Calculated properties

Calculations on an In atom (bonded to 4 O and 1 H; to 5 O without the defect; 2.08 Å from the defect) at an O vacancy holding two H (charge +2; as one H on metal and a hydroxyl; the missing O was bonded to 3 In and 1 Zn; nearest metals In at 2.1 Å, In at 2.1 Å, In at 2.6 Å, Zn at 2.9 Å and In at 3.2 Å) in amorphous In-Zn oxide (In:Zn = 2:1) with DFT-r2SCAN (remark: not checked against measurements; a learned potential made the glass; without the cell's charged background, about 0.2 eV higher per unit of positive charge; with the core hole its sign may differ) yield an initial-state In 1s core-level shift (CLS) from the mean In binding energy in the defect-free film of 0.07 eV and a ΔE$_{B}$(In 1s, initial state) with respect to the same site in the defect-free cell of 0.42 eV.
With DFT-r2SCAN, we obtain for an In atom (with a share of the trapped electrons; neighbours O at 2.19, 2.19, 2.32 and 2.42 Å; nearest metal Ga at 2.59 Å; 1.88 Å from the defect) at an O vacancy (charge 0; the missing O was bonded to 2 In, 1 Ga and 1 Zn; nearest metals In at 1.9 Å, Ga at 2.2 Å, Zn at 2.4 Å, In at 2.8 Å and Ga at 3.5 Å) in amorphous In-Ga-Zn-O (In:Ga:Zn = 2:3:1) (remark: not checked against measurements; a learned potential made the glass; with the core hole its sign may differ) an initial-state In 1s core-level shift (CLS) from the mean In binding energy in the defect-free film of 0.33 eV and a ΔE$_{B}$(In 1s, initial state) with respect to the same site in the defect-free cell of 0.19 eV.
With DFT-r2SCAN, we obtain for an In atom (bonded to 7 O; 3.92 Å from the defect) at interstitial H (charge -1; as a hydroxyl; nearest metals In at 2.4 Å, Zn at 2.4 Å, In at 2.5 Å, Ga at 2.6 Å and In at 3.1 Å) in amorphous In-Ga-Zn-O (In:Ga:Zn = 3:2:1) (remark: not checked against measurements; a learned potential made the glass; metals trap two of the electrons, and in HSE06 such forms are almost never as stable as charge +1; without the cell's charged background, about 0.2 eV higher per unit of positive charge; with the core hole its sign may differ) an initial-state In 1s core-level shift (CLS) from the mean In binding energy in the defect-free film of 0.30 eV and a ΔE$_{B}$(In 1s, initial state) with respect to the same site in the defect-free cell of 0.02 eV.
With DFT-r2SCAN, we obtain for an In atom (with a share of the trapped electrons; neighbours O at 2.09, 2.21, 2.30 and 2.38 Å; nearest metal In at 3.06 Å; 1.84 Å from the defect) at an O vacancy with one H 2.8 Å away (charge -1; as H on metal; the missing O was bonded to 4 In; the metals nearest to the vacant site are In at 1.8 Å, In at 2.1 Å, In at 2.1 Å, In at 2.6 Å and In at 3.7 Å) in am-In$_{2}$O$_{3}$ (remark: not checked against measurements; a learned potential made the glass; it may ionize in a larger cell; metals trap two of the electrons, and in HSE06 such forms are almost never as stable as charge +1; without the cell's charged background, about 0.2 eV higher per unit of positive charge; with the core hole its sign may differ) an initial-state In 1s core-level shift (CLS) from the mean In binding energy in the defect-free film of 0.31 eV and a ΔE$_{B}$(In 1s, initial state) with respect to the same site in the defect-free cell of 0.53 eV.
Calculations on an In atom (bonded to 5 O; 3.77 Å from the defect) at an O vacancy with one H 3.2 Å away (charge -1; as H on metal; the missing O was bonded to 4 In; the metals nearest to the vacant site are In at 1.8 Å, In at 1.8 Å, In at 2.4 Å, In at 3.8 Å and In at 3.8 Å) in amorphous In-Ga oxide (In:Ga = 3:1) with DFT-r2SCAN (remark: not checked against measurements; a learned potential made the glass; metals trap two of the electrons, and in HSE06 such forms are almost never as stable as charge +1; without the cell's charged background, about 0.2 eV higher per unit of positive charge; with the core hole its sign may differ) yield an initial-state In 1s core-level shift (CLS) from the mean In binding energy in the defect-free film of 0.31 eV and a ΔE$_{B}$(In 1s, initial state) with respect to the same site in the defect-free cell of -0.08 eV.
Calculations on an In atom (neighbours O at 2.02, 2.08, 2.14 and 2.27 Å; nearest metal In at 3.11 Å; 3.53 Å from the defect) at an O vacancy (charge +2; the missing O was bonded to 2 In and 2 Zn; nearest metals In at 2.0 Å, In at 2.2 Å, Zn at 2.6 Å, Zn at 2.9 Å and Zn at 3.1 Å) in amorphous In-Ga-Zn-O (In:Ga:Zn = 3:1:1) with DFT-r2SCAN (remark: not checked against measurements; a learned potential made the glass; includes a lasting rearrangement of the glass; without the cell's charged background, about 0.2 eV higher per unit of positive charge; with the core hole its sign may differ) yield an initial-state In 1s core-level shift (CLS) from the mean In binding energy in the defect-free film of 1.10 eV and a ΔE$_{B}$(In 1s, initial state) with respect to the same site in the defect-free cell of 0.67 eV.
With DFT-r2SCAN, we obtain for an In atom (bonded to 5 O; 2.61 Å from the defect) at an O vacancy with one H 2.5 Å away (charge -1; as H on metal; the missing O was bonded to 2 In and 2 Zn; the metals nearest to the vacant site are In at 1.6 Å, In at 1.9 Å, In at 2.5 Å, Zn at 2.5 Å and Zn at 2.8 Å) in amorphous In-Ga-Zn-O (In:Ga:Zn = 5:1:6) (remark: not checked against measurements; a learned potential made the glass; it may ionize in a larger cell; metals trap two of the electrons, and in HSE06 such forms are almost never as stable as charge +1; includes a lasting rearrangement of the glass; without the cell's charged background, about 0.2 eV higher per unit of positive charge; with the core hole its sign may differ) an initial-state In 1s core-level shift (CLS) from the mean In binding energy in the defect-free film of 0.10 eV and a ΔE$_{B}$(In 1s, initial state) with respect to the same site in the defect-free cell of 0.28 eV.
With DFT-r2SCAN, we obtain for an In atom (neighbours O at 2.11, 2.13, 2.13, 2.18, 2.31 and 2.35 Å; nearest metal Ga at 3.09 Å) in amorphous In-Ga mixed oxide with a molar In-to-Ga ratio of 1:1 (non-defective cell, melt-quench realization 6) (remark: not checked against measurements; a learned potential made the glass) an initial-state In 1s core-level shift (CLS) from the mean In binding energy in the defect-free film of -0.31 eV.